Calculated properties

With ωB97X-D3(BJ), we obtain for gaseous Co(iPr-amd)2 (name: bis(N,N'-diisopropylacetamidinato)cobalt) a Co–N interatomic distance (central atom to ligand) of 2.029 Å, a smallest N–Co–N valence angle of 66 ° and a largest N–Co–N bond angle of 136 °. Calculations on the gas-phase ligand exchange CoCl2 + SiH3N(CH3)2 → Co(N(CH3)2)Cl + SiH3Cl with ωB97X-D3(BJ) yield a newly formed Co–N bond distance in product 1 of 1.80 Å, a Mayer bond order (MBO) of the newly formed Co–N bond in the first product of 1.05, a Hirshfeld atomic charge of cobalt in product 1 of 0.43 e, a Si-Cl distance (new bond, second product) of 2.05 Å, a Mayer bond order of the new Si-Cl bond in the second product of 1.13 and a net charge on Si in the second product from Hirshfeld population analysis of 0.34 e. With ωB97X-D3(BJ), we obtain for an intermediate of the gas-phase ligand exchange Co(Me-amd)2 + BH3 → CoH(Me-amd) + BH2N(C(CH3)(NCH3))(CH3) (quartet, with both the old and the new bonds; Me-amd: N,N'-dimethylacetamidinate) a scissile Co–N bond distance of 2.00 Å, a MBO of the Co–N bond that breaks in the reaction of 0.55, a scissile B–H bond distance of 1.27 Å, a MBO of the B–H bond that breaks in the reaction of 0.71, a separation of the cobalt and hydrogen atoms between which the reaction forms a bond of 1.85 Å and a Co-H Mayer bond order (bond formed by the reaction) of 0.28.